Simulation summary

G0W0@ωB97X-D3(BJ)//ωB97X-D3(BJ) predicts that gaseous B(SiMe3)Cl2 (name: dichloro(trimethylsilyl)borane) has a binding energy of occupied level 1 (counted from the highest, with levels of like energy grouped) of 10.0 eV, a binding energy of occupied level 2 (counted from the highest, with levels of like energy grouped) of 11.1 eV, a binding energy of occupied level 3 (counted from the highest, with levels of like energy grouped) of 11.6 eV, a binding energy of occupied level 4 (counted from the highest, with levels of like energy grouped) of 12.0 eV, a binding energy of occupied level 5 (counted from the highest, with levels of like energy grouped) of 13.2 eV and a binding energy of occupied level 6 (counted from the highest, with levels of like energy grouped) of 13.8 eV.

G0W0@ωB97X-D3(BJ)//ωB97X-D3(BJ) gives gaseous GaMe(OMe)2 (name: dimethoxo(methyl)gallium) a binding energy of occupied level 1 (counted from the highest, with levels of like energy grouped) of 10.1 eV.

G0W0@ωB97X-D3(BJ)//ωB97X-D3(BJ) gives gaseous PPhCl2 (name: dichloro(phenyl)phosphine) a binding energy of occupied level 1 (counted from the highest, with levels of like energy grouped) of 9.7 eV, a binding energy of occupied level 2 (counted from the highest, with levels of like energy grouped) of 9.7 eV, a binding energy of occupied level 3 (counted from the highest, with levels of like energy grouped) of 11.4 eV, a binding energy of occupied level 4 (counted from the highest, with levels of like energy grouped) of 11.7 eV, a binding energy of occupied level 5 (counted from the highest, with levels of like energy grouped) of 12.0 eV and a binding energy of occupied level 6 (counted from the highest, with levels of like energy grouped) of 12.8 eV.

G0W0@ωB97X-D3(BJ)//ωB97X-D3(BJ) gives gaseous GaH2(hmds) (name: (bis(trimethylsilyl)amido)dihydridogallium) a binding energy of occupied level 1 (counted from the highest, with levels of like energy grouped) of 9.2 eV.

G0W0@ωB97X-D3(BJ)//ωB97X-D3(BJ) predicts that gaseous Si(NMe2)(OMe) (name: (dimethylamido)(methoxo)silicon) has a binding energy of occupied level 1 (counted from the highest, with levels of like energy grouped) of 8.8 eV, a binding energy of occupied level 2 (counted from the highest, with levels of like energy grouped) of 9.1 eV, a binding energy of occupied level 3 (counted from the highest, with levels of like energy grouped) of 11.4 eV, a binding energy of occupied level 4 (counted from the highest, with levels of like energy grouped) of 11.9 eV, a binding energy of occupied level 5 (counted from the highest, with levels of like energy grouped) of 13.3 eV and a binding energy of occupied level 6 (counted from the highest, with levels of like energy grouped) of 14.0 eV.

G0W0@ωB97X-D3(BJ)//ωB97X-D3(BJ) predicts that gaseous ScCl2(OtBu) (name: (tert-butoxo)dichloroscandium) (remark: not checked against measurements) has a binding energy of occupied level 1 (counted from the highest, with levels of like energy grouped) of 10.8 eV, a binding energy of occupied level 2 (counted from the highest, with levels of like energy grouped) of 11.1 eV, a binding energy of occupied level 3 (counted from the highest, with levels of like energy grouped) of 11.5 eV, a binding energy of occupied level 4 (counted from the highest, with levels of like energy grouped) of 11.6 eV, a binding energy of occupied level 5 (counted from the highest, with levels of like energy grouped) of 12.1 eV and a binding energy of occupied level 6 (counted from the highest, with levels of like energy grouped) of 12.5 eV.

G0W0@ωB97X-D3(BJ)//ωB97X-D3(BJ) predicts that gaseous GeH(GeH3) (name: (germyl)hydridogermanium) has a binding energy of occupied level 1 (counted from the highest, with levels of like energy grouped) of 8.8 eV, a binding energy of occupied level 2 (counted from the highest, with levels of like energy grouped) of 10.6 eV, a binding energy of occupied level 3 (counted from the highest, with levels of like energy grouped) of 12.1 eV, a binding energy of occupied level 4 (counted from the highest, with levels of like energy grouped) of 16.3 eV and a binding energy of occupied level 5 (counted from the highest, with levels of like energy grouped) of 18.5 eV.

G0W0@ωB97X-D3(BJ)//ωB97X-D3(BJ) gives gaseous CoH2F (name: fluorodihydridocobalt) (remark: not checked against measurements; a ground state's spin is unsure; a species has a lower, rearranged form) a binding energy of occupied level 1 (counted from the highest, with levels of like energy grouped) of 10.6 eV, a binding energy of occupied level 2 (counted from the highest, with levels of like energy grouped) of 10.6 eV, a binding energy of occupied level 3 (counted from the highest, with levels of like energy grouped) of 12.2 eV, a binding energy of occupied level 4 (counted from the highest, with levels of like energy grouped) of 13.4 eV, a binding energy of occupied level 5 (counted from the highest, with levels of like energy grouped) of 14.0 eV and a binding energy of occupied level 6 (counted from the highest, with levels of like energy grouped) of 14.9 eV.